DFT results

1. HfZrO4 (Pc), Fe on Hf's site, net spin 5 μB at charge -1 and 4 μB at charge -2: DD-r2SCAN (remark: such values missed their lab check) emission FWHM at 0 K for electron capture in charge state -1 0.56 eV
2. InN (11-20) surface, otherwise clean, reaction CH3* → CH2* + H* (decomposition of an adsorbed fragment; the group's H moves to a surface N atom that is three or more bonds from its site, and its C atom bonds to a surface In atom that is two bonds from its site) at two bonded surface atoms (In-CH3 and N-H), surface cell area 1.40 nm²: RPBE//r2SCAN+rVV10 (remark: r2SCAN+rVV10 missed its lab check on barriers) activation energy E_a 1.42 eV, activation energy of the reverse reaction 0.52 eV
3. (100) silicon with a 2×1 dimer reconstruction and every dimer atom singly Cl-terminated, etch step (*Si)2(*SiCl)SiCl + CF3(g) → (*Si)2SiCl(CF3) + *SiCl• (CF3• breaking the Si-Si dimer bond), 1.18 nm² supercell: transition-state theory on rev-vdW-DF2//r2SCAN+rVV10 (remark: r2SCAN+rVV10 missed its lab check on barriers; a lower path may exist; semilocal DFT tends to lower or remove radicals' barriers) log10 of the rate of passage through the TS in s⁻¹ per free site from the gas-phase reactant at 1 Torr and 25 °C -7.7, log10 of the rate of passage through the TS in s⁻¹ per free site from the gas-phase reactant at 1 Torr and 250 °C -3.8, log10 of the rate of passage through the TS in s⁻¹ per free site from the gas-phase reactant at 1 Torr and 600 °C -1.5, log10 k (k in s⁻¹, reaction from the adsorbed state, 25 °C) 0.4, log10 k (k in s⁻¹, reaction from the adsorbed state, 250 °C) 4.9
4. the reaction Si2H6* → 2 SiH3* on Ni-terminated δ-Ni2Si(100) (axes b < a < c) precovered with 2.9 CH2CHCH2 per nm², 1.05 nm² cell: rev-vdW-DF2 (remark: this method missed its lab check on clean surfaces' barriers; the layer rearranges into a higher form than its reference, and a lower one may exist; only an estimate, as no saddle converged) reverse activation barrier from the separately adsorbed products 1.27 eV, transition-state energy relative to the gas-phase reactant -1.04 eV
5. the reaction Rh(C2H4)2(Cp)* → Rh(C2H4)(Cp)* + C2H4* on Rh(111) precovered with 7.6 CO per nm², 1.57 nm² cell: RPBE//rev-vdW-DF2 transition-state destabilization relative to the clean surface, both energies referenced to the gas (positive = less stable) 1.34 eV
6. CdI2-type bilayer ZnI2, parallel layers, stacking AbC BcA, stacking listed bottom to top, anions in uppercase: DFT-LDA (remark: not checked against measurements) E_v vs. top-surface vacuum level -6.031 eV, CB edge position vs. top vacuum level -4.446 eV
7. bulk Al2O3 (R-3c), etch reaction 1/2 Al2O3(s) + 3 CH3SH(g) → Al(SCH3)3(g) + 1.5 H2O(g): ωB97M-V//r2SCAN+rVV10 (remark: only r2SCAN+rVV10 has a lab check's verdict) overall reaction energy per removed atom 3.27 eV
8. ZnInGaO4 (R3m), Ga-site Er, ordered cell, neutral defect density 1e20 cm⁻³: r2SCAN + T-matrix and Boltzmann transport (remark: this method missed its lab check; the real, disordered material conducts heat much less well) c-axis lattice thermal conductivity κ_L at room temperature 15.0 W m-1 K-1
9. aminated monoclinic HfO2(001) with 3.8 bridging NH2 and 3.8 bridging OH per nm², band of the rock of NH2 bonded to two Hf (2 modes per cell) at the reacting site before the step N-H* + MoO2Cl2 → N-MoO2Cl* + HCl, 1.1 nm² supercell: rev-vdW-DF2 (remark: not checked against measurements) infrared intensity per cell for polarization perpendicular to the surface 1.4 km/mol
10. an O vacancy with added N near the interface of amorphous SiO2 on amorphous InGaZnO4, 2.2 Å into the amorphous InGaZnO4 from interface 2: HISS (remark: one site in one model; a metastable level in HSE06; the passivant doesn't stay bonded at the defect; the defect moves or rebonds away from this site; includes a wider rearrangement of the stack; an unsure charge correction; the same calculation in HSE06 missed its lab check) Fermi level above the amorphous InGaZnO4 VBM at which charge states +4 and +3 have equal formation energy 2.37 eV
11. amorphous oxide with a metal composition of In:Ga:Zn = 4:1:1, Zn atom (bonded to 4 O; 3.59 Å from the defect) at interstitial H (charge -1; as a hydroxyl; nearest metals In at 2.4 Å, Ga at 2.5 Å, In at 2.5 Å, In at 2.6 Å and Zn at 2.7 Å): DFT (r2SCAN) (remark: not checked against measurements; a learned potential made the glass; it may ionize in a larger cell; metals trap two of the electrons, and in HSE06 such forms are almost never as stable as charge +1; includes a lasting rearrangement of the glass; without the cell's charged background, about 0.2 eV higher per unit of positive charge; with the core hole its sign may differ) Zn 1s binding energy shift in the initial-state approximation, relative to the Zn mean in the pristine film -0.10 eV, change in the atom's initial-state Zn 1s binding energy on introducing the defect 0.00 eV
12. Si4O5N2 glass, reaction Si-N + HCl → Si-Cl + H-N of one molecule with one Si-N bond, attack at Si bearing 2 O and 2 N, one 1.73 Å bond chosen as representative, leaving N attached to 3 Si with its other bonds 107° and 129° from it: PBE0-D3(BJ) on r2SCAN+rVV10 geometries (remark: barely checked against measurements; a learned potential made the glass; probably about 0.2 eV too low, to judge by coupled cluster on molecules; the attacked bond doesn't fully break) barrier height ΔE‡ relative to the infinitely separated molecule and glass 1.35 eV, E_TS − E(lowest state of the molecule beside the bond) 1.81 eV
13. reaction Ru(acac)2(CO)2* → Ru(acac)2(CO)* + CO* on Ru(0001) predosed with 23.9 B per nm², 1.59 nm² cell, acac: acetylacetonate: RPBE//rev-vdW-DF2 (remark: the surface itself rearranges; the barrier may be too high, as the path starts above the reactants' lowest state; the saddle has no imaginary mode on a rigid slab; the search may have missed a lower arrangement of the layer; the reactant is unbound in this method, so this means little) activation energy (E_a) relative to the adsorbed reactant state 1.13 eV
14. the reaction PtO(CH2CHCH2)* → PtO* + CH2CHCH2* on Pt(111): optB88-vdW//rev-vdW-DF2 (remark: this method puts whole depositions too far uphill) reaction energy for separately adsorbed reactants and products -0.20 eV
15. amorphous oxide with a metal composition of In:Ga:Zn = 1:2:1, Ga atom (bonded to 5 O; 3.52 Å from the defect) at an O vacancy holding one H (charge -1; as H on metal; the missing O was bonded to 1 In and 2 Zn; nearest metals Zn at 1.7 Å, Zn at 1.9 Å, In at 2.3 Å, Ga at 3.3 Å and Ga at 3.7 Å): DFT (r2SCAN) (remark: not checked against measurements; a learned potential made the glass; metals trap two of the electrons, and in HSE06 such forms are almost never as stable as charge +1; without the cell's charged background, about 0.2 eV higher per unit of positive charge; with the core hole its sign may differ) Ga 1s binding energy shift in the initial-state approximation, relative to the Ga mean in the pristine film -0.07 eV, change in the atom's initial-state Ga 1s binding energy on introducing the defect 0.31 eV
16. beta-Ga2O3 (C2/m), Pd on Ga's site, octahedral Ga site, charge +1, no free-carrier scattering, 1e20 defects/cm³: HSE06 (partly with r2SCAN force constants) + T-matrix and Boltzmann transport (remark: the same calculation in r2SCAN missed its lab check on dopants that give free carriers; the longest shear waves are probably too slow) average phonon-defect scattering rate at 1 THz due to the mass difference only 0.023 ns⁻¹
17. the gas-phase ligand exchange SiH3F + BH3 → SiH4 + BH2F: transition-state theory with Eckart tunneling on ωB97M-V//ωB97X-D3(BJ) (remark: not checked against measurements) log10 of the ratio of reaction rate to collision rate at 100 °C in the high-pressure limit -10.5, log10 of the ratio of reaction rate to collision rate at 200 °C in the high-pressure limit -9.1, log10 of the ratio of reaction rate to collision rate at 300 °C in the high-pressure limit -8.1, log10 of the ratio of reaction rate to collision rate at 400 °C in the high-pressure limit -7.4
18. trigonal YOF, Y-site Ba: DD-RSH-CAM Ba–O nearest-neighbour bond length for charge +3 2.48 Å, off-center displacement of Ba (charge state +3) 0.03 Å, Ba–O nearest-neighbour bond length for charge +2 2.46 Å, off-center displacement of Ba (charge state +2) 0.17 Å, Ba–O nearest-neighbour bond length for charge +1 2.49 Å, off-center displacement of Ba (charge state +1) 0.10 Å
19. hydrogen-free a-SiOC containing 9 at.% carbon (Si42C10O64 cell), reaction Si-O + CH3OH → Si-OCH3 + H-O of one molecule with one Si-O bond, single representative site, Si-O length 1.67 Å, attacked Si coordination 3 O + 1 C, leaving O coordination 2 Si, Si-O-Si angle 131 deg, intact molecule beside the bond: r2SCAN+rVV10 (remark: the glass is a bond-switching model; other bonds change too) Bader charge on the attacked Si atom 3.09 e, net Bader charge on the departing O -1.62 e, Bader charge on the O atom of the molecule -1.25 e, QTAIM charge of the transferred H atom 0.66 e
20. elementary step RuH2(PF3)2* → RuH(PF3)2* + H* at the Al/Ru-terminated (110) surface of RuAl: harmonic transition-state theory on optB88-vdW//rev-vdW-DF2 (remark: the same calculation in rev-vdW-DF2 missed its lab check on barriers; a bond is so stretched that an adsorbate may be little more than its pieces; a ligand is bound by another atom than usual) base-10 logarithm of the forward reaction rate constant in s⁻¹ at 200 °C 9.1, base-10 logarithm of the forward reaction rate constant in s⁻¹ at 300 °C 9.7, base-10 logarithm of the forward reaction rate constant in s⁻¹ at 400 °C 10.2
21. SiO2 (amorphous, surface OH: 4.1 nm⁻²), band of the bend of OH bonded to Si (mixed with the motion of the slab's own bonds; Si-O stretch of OH bonded to Si; the 2nd highest in wavenumber of 3 such; one mode per cell) at the reacting site before the step O-H* + SiMe3(NMe2) → O-SiMe2(NMe2)* + CH4, 1.5 nm² supercell: DFT (PBEsol) (remark: such values missed their lab check in r2SCAN+rVV10; one small patch, and a learned potential made the glass; less sure, as it couples to atoms that were held) wave number (harmonic) 853 cm^-1
22. second intermediate in the aqueous cleavage of the Si-H bond of SiH(CH3)2-H (a cluster model of hydrogen-rich SiC or SiCO) by OH⁻, 3 further explicit waters, etchant at 1 mol/L, associative path; at this point: with the bond broken and a new group on the center: ωB97M-V/SMD//B3LYP-D4 intrinsic atomic orbital (IAO) charge on the Si center 1.41 e, IAO charge q(H) of the leaving atom -0.59 e, Wiberg bond order (WBO) of the new silicon–oxygen bond 0.76
23. gaseous Cr(CO)5(N2), name: pentacarbonyl(dinitrogen)chromium: ωB97X-D3(BJ) Hirshfeld partial charge on chromium 0.20 e, lowest carbonyl ligand Hirshfeld charge q(CO) -0.08 e, most positive stockholder (Hirshfeld) charge on a single carbon monoxide ligand -0.04 e, total Hirshfeld charge on the dinitrogen ligand 0.03 e
24. bare Ag(111), ordered monolayer of the carboxylic acid C7HF5O2 (R-COOH → RCOO* + ½ H2, R = pentafluorophenyl), 3.97 molecules per nm², 2 per cell: rev-vdW-DF2 (remark: this kind of calculation missed its lab check; such tilts were far too large) average tail tilt angle from the surface normal 20.5 degrees